{"formula": "amorphous In-Ga-Zn oxide (In:Ga:Zn = 3:2:1)", "case": "H atom (neighbours Zn at 1.68 Å (which has 4 O); nearest O at 2.27 and 2.62 Å) at interstitial H (charge 0; as H on metal; nearest metals Zn at 1.7 Å, Ga at 2.5 Å, In at 2.8 Å, Ga at 2.9 Å and In at 2.9 Å)", "xc": "r2SCAN", "remark": "a learned potential made the glass; this form is never the stable one in HSE06", "s-orbital spin population in the atom's PAW sphere [electrons]": 0.214}
{"formula": "COOH adsorbed on the Rh(211) surface", "xc": "RPBE//rev-vdW-DF2", "remark": "the same calculation in rev-vdW-DF2 missed its lab check", "formation energy relative to H2O(g), CH4(g) and H2(g) [eV]": 1.69}
{"formula": "hydroxylated (101) face of α-cristobalite (SiO2) bearing 4.9 Q³ silanols per nm²", "case": "etch step (*O)2SiCl2 + HF(g) → (*O)SiCl2F + *OH (HF breaking the Si-O back bond; once the site has reacted with 1 HCl), supercell cross-section 1.63 nm²", "xc": "transition-state theory on HSE06-D3(BJ)//r²SCAN+rVV10", "remark": "r2SCAN+rVV10 missed its lab check on barriers", "base-10 logarithm of the reaction rate in s⁻¹ per unoccupied site, starting from the gaseous reactant at 1 Torr and 25 °C": -16.5, "base-10 logarithm of the reaction rate in s⁻¹ per unoccupied site, starting from the gaseous reactant at 1 Torr and 250 °C": -8.5, "base-10 logarithm of the reaction rate in s⁻¹ per unoccupied site, starting from the gaseous reactant at 1 Torr and 600 °C": -4.2, "log₁₀[k(25 °C)/s⁻¹] for reaction from the adsorbed complex": -15.9, "log₁₀[k(250 °C)/s⁻¹] for reaction from the adsorbed complex": -3.9, "log₁₀[k(600 °C)/s⁻¹] for reaction from the adsorbed complex": 2.4}
{"formula": "the gas-phase ligand exchange WH2Cp2 + AlCl3 → WHCp2Cl + AlHCl2", "xc": "transition-state theory with Eckart tunneling on r²SCAN-D4//ωB97X-D3(BJ)", "remark": "not checked against measurements; the pair may be trapped as a complex", "common logarithm of the high-pressure limiting rate coefficient in cm³ molecule⁻¹ s⁻¹ at 100 °C": -20.9, "common logarithm of the high-pressure limiting rate coefficient in cm³ molecule⁻¹ s⁻¹ at 200 °C": -19.4, "common logarithm of the high-pressure limiting rate coefficient in cm³ molecule⁻¹ s⁻¹ at 300 °C": -18.7, "common logarithm of the high-pressure limiting rate coefficient in cm³ molecule⁻¹ s⁻¹ at 400 °C": -18.2}
{"formula": "wurtzite GaN", "sg": "P63mc", "case": "Cu in an interstitial position, q = +1, without phonon-carrier scattering, orientational average", "xc": "r²SCAN + T-matrix and Boltzmann transport", "remark": "this method missed its lab check on dopants that give free carriers; the defect's scattering is probably a little low", "threshold defect concentration (10% decrease in lattice thermal conductivity κ_lat, 300 K) [cm^-3]": 4.8e+18, "threshold defect concentration (50% decrease in lattice thermal conductivity κ_lat, 300 K) [cm^-3]": 7.5e+19}
{"formula": "amorphous Ga2O3", "case": "Ga atom (with a share of the trapped electrons; neighbours O at 1.86, 1.94, 1.94 and 2.12 Å; nearest metal Ga at 2.54 Å; 1.7 Å from the defect) at an O vacancy (charge 0; the missing O was bonded to 3 Ga; nearest metals Ga at 1.5 Å, Ga at 1.7 Å, Ga at 2.0 Å, Ga at 2.8 Å and Ga at 3.1 Å)", "xc": "LAK on r²SCAN geometries", "remark": "such values missed their lab check; a learned potential made the glass", "gallium-71 quadrupolar coupling C_Q [MHz]": -16.2, "quadrupolar asymmetry": 0.54}
{"formula": "rutile cell of 8 TiO2 formula units in which 1 Al and 1 Ta occupy Ti sites", "case": "minimum-energy configuration among those tried, (110) film with in-plane lattice fixed to SnO2, SG Cm, ideal rutile axes a ≤ b, one domain, 0 K, constant strain", "xc": "r²SCAN+rVV10 with PBEsol's Born charges and ε∞", "remark": "this method missed its lab check; functionals give different space groups; for one orientation of the dopants; the cell is polar, so this may be a frozen ferroelectric's response; undoped rutile TiO2 comes out much too soft", "smallest principal component of the static permittivity tensor": 52.3, "intermediate principal static relative permittivity": 76.9, "maximum principal static relative permittivity": 122}
{"formula": "Ru on Ta's site in amorphous TaC", "case": "mean over sites", "xc": "RPBE on r²SCAN geometries", "remark": "not checked against measurements; a learned potential made the glass; some hops don't start from their lowest state; sites were chosen for an easy hop of the host's atom", "binding energy of the solute–V_Ta pair at neighbouring sites (positive = bound) [eV]": -0.35, "ΔE‡ for the hop into a neighboring Ta vacancy [eV]": 0.77, "ΔQ relative to Ta self-diffusion (ΔE_m − E_b, vacancy mechanism, E_b > 0 for attraction) [eV]": -0.23}
{"formula": "the gas-phase dissociation GaClBr⁻ → GaCl⁻ + Br", "xc": "ωB97M-V//ωB97X-D3(BJ)", "remark": "not checked against measurements", "E_diss at 0 K [eV]": 4.34}
{"formula": "layered hexagonal (held flat) AlN with Hf on 6.25% of the cation sites and compensating vacancies on 2.08% of the cation sites", "case": "stress-free, one quasi-random Al44Hf3N48 cell", "xc": "LDA", "remark": "not checked against measurements", "a-axis length [Å]": 3.303, "c-axis lattice parameter [Å]": 4.164}
{"formula": "clean Cu(111) surface versus an a-SiO2 surface with 4.1 OH groups per nm²", "case": "initial uptake of MoCl5 after the inhibitor 3-hexyne (100 Pa; a layer with a one-molecule gap in each cell wherever it stays), precursor gas at 10 Pa", "xc": "transition-state theory on rev-vdW-DF2//r²SCAN+rVV10 (no better than guessing on published processes)", "remark": "this method missed its lab check on sticking probabilities; first steps on ideal surfaces, not a film's selectivity; one patch of a glass that a learned potential made; the slab has a lower form; this approach missed its lab check on selectivity; uptake on Cu(111) may be too high; uptake on SiO2 may be too low", "log10 of the uptake selectivity for Cu(111) over SiO2 (ratio of rates) at 250 °C": 2.0, "log10 of the uptake selectivity for Cu(111) over SiO2 (ratio of rates) at 400 °C": 2.5, "log10 of the uptake selectivity for Cu(111) over SiO2 (ratio of rates) at 550 °C": 1.9}
{"formula": "underdense amorphous InGaZnO4 of density 5.24 g/cm³", "case": "H atom (neighbours Ga at 1.59 Å (which has 3 O), Zn at 1.91 Å (3 O); nearest O at 2.64 and 2.73 Å) at an O vacancy holding one H (charge -1; as H on metal; the missing O was bonded to 2 In, 1 Ga and 1 Zn; nearest metals Zn at 1.8 Å, Ga at 1.9 Å, In at 2.0 Å, In at 2.6 Å and In at 3.8 Å)", "xc": "LAK on r²SCAN geometries", "remark": "such values missed their lab check, which had only other elements; a learned potential made the glass; it may ionize in a larger cell; metals trap two of the electrons, and in HSE06 such forms are almost never as stable as charge +1", "²H QCC (C_Q) [MHz]": 0.086, "quadrupolar asymmetry": 0.04}
{"formula": "dipolar dissociation (DD) channel e⁻ + PtOBr → O⁻ + [PtBr]⁺ + e⁻ (gas phase)", "xc": "B2GP-PLYP-D3(BJ)//ωB97X-D3(BJ)", "remark": "not checked against measurements; a ground state's spin is unsure", "reaction threshold energy from thermochemistry at 0 K [eV]": 11.76}
{"formula": "cubic AlAs", "case": "Ru dopant on an Al site", "xc": "DD-RSH-CAM", "remark": "a charge may not be stable", "minimum stable charge q_min [e]": -2}
{"formula": "amorphous In-Ga-Zn-O (In:Ga:Zn = 2:1:2)", "case": "In atom (with a share of the trapped electrons; neighbours O at 2.10, 2.14, 2.16 and 2.47 Å; nearest metal Ga at 2.65 Å; 2.58 Å from the defect) at interstitial H (charge -1; as a hydroxyl; nearest metals Zn at 2.3 Å, In at 2.5 Å, Zn at 2.5 Å, In at 2.6 Å and Ga at 2.7 Å)", "xc": "r2SCAN", "remark": "not checked against measurements; a learned potential made the glass; it may ionize in a larger cell; metals trap two of the electrons, and in HSE06 such forms are almost never as stable as charge +1; includes a lasting rearrangement of the glass; without the cell's charged background, about 0.2 eV higher per unit of positive charge; with the core hole its sign may differ", "initial-state indium 1s core-electron binding energy minus its mean value in the film without defects [eV]": -0.15, "initial-state indium 1s core-electron binding energy minus that of the same atom without the defect [eV]": 0.31}
{"formula": "an isolated pair of neutral Pd and W atoms", "case": "lowest electronic state found, head-on collision, by centre-of-mass energy", "xc": "scalar-relativistic MP2", "remark": "not checked against measurements", "internuclear separation at closest approach for E = 300 eV [Å]": 0.951, "internuclear separation at closest approach for E = 1000 eV [Å]": 0.724, "internuclear separation at closest approach for E = 3000 eV [Å]": 0.534}